Simulation summary

At the LAK level, TaVSi6C8 in Pm (-1.5% uniaxial strain along [100]) shows a theoretical E_g of 0.00 eV.
At the r²SCAN level, Pt2Ge2SSe3 in I4/mmm, tetragonal (at 4 GPa) shows a 589 nm reflectivity of 66.45 %, a 589 nm refractive index of 2.659, an optical constant k at λ = 589 nm of 4.280, a 193 nm refractive index of 0.935 and an optical constant k at λ = 193 nm of 1.848.
At the r²SCAN+D3(BJ) level, C2H3AgClN in P21/m shows an optical absorption threshold at 10 per micron of 3.994 eV, a 589 nm reflectivity of 9.834 %, a 589 nm refractive index of 1.914, an optical constant k at λ = 589 nm of 0.000, a 193 nm refractive index of 1.948 and an optical constant k at λ = 193 nm of 0.672.
According to BLYP, Pt8Cu in I4/mmm, tetragonal has a formation energy of -0.05 eV/atom.
According to GGA-PBEsol, Al2RuCu2 in I4/mmm, tetragonal (on the lattice of Al2CoCu2) has a density of states N(E) averaged over approximately E_F ± 0.2 eV of 0.295 states/eV per atom.
At the rSCAN level, Ta2TiSiC4 in P3m1, trigonal (P3m1 order with 40% unlike pairs) shows a density of states N(E) averaged over approximately E_F ± 0.4 eV of 0.374 states/eV per atom.
According to SevenNet-0 (machine-learned potential), Zr3Rh2Cu in P4/mmm, tetragonal has a cell volume per atom of 18.0 Å^3/atom.
At the MACE-MPA-0+D3(BJ) (machine-learned potential) level, tetragonal CsAuBr3 perovskite (-1.6% biaxial strain in the (001) plane) shows a cell volume per atom of 33.7 Å^3/atom.
According to AM05, Mg4Zn2S3Te3 in P3m1 (on the lattice of Cd4Zn2S3Te3) has a theoretical E_g^dir of 1.434 eV.
At the r²SCAN level, Rb2LiSbF6 in Fm-3m shows a cell volume per atom of 15.8 Å^3/atom.
According to r²SCAN, LaTlS2 in R-3m (on the lattice of LaTlSe2) has a second-order elastic constant C13 of 12.61 GPa, a second-order elastic constant C33 of 42.55 GPa, a second-order elastic constant C44 of 12.67 GPa, a Poisson's ratio from the Hill-averaged bulk and shear moduli of 0.238, a longitudinal acoustic velocity (polycrystalline average) of 3.113 km s⁻¹ and a polycrystalline transverse sound velocity of 1.824 km s⁻¹.
At the r²SCAN level, CuRhF6 in P-3, trigonal (remark: doubtful: the run may have ended in a false, metastable or unconverged electronic or spin state) shows a cell volume per atom of 11.5 Å^3/atom.
At the HLE17 level, Ag2SnSe3 in Cmc2_1, orthorhombic (-1.5% biaxial strain in the (001) plane) shows a theoretical E_g^dir of 0.429 eV.
At the HSE06+D3 level, HgP2 in P6_3/mmc, hexagonal (+1% biaxial strain in the (0001) plane) shows a cell volume per atom of 23.0 Å^3/atom.
At the GGA-PBEsol level, Pt2ZnSi in P21/m shows a density of states N(E) averaged over approximately E_F ± 0.2 eV of 0.371 states/eV per atom.
At the rVV10 level, Mo3SiC in Cmcm (on the lattice of Ta3SiC) shows a density of states N(E) averaged over approximately E_F ± 0.2 eV of 0.786 states/eV per atom.